DFT results

Ga₂Rh₂Ge (space group #164) by AM05 -> enthalpy of formation -0.5 eV/atom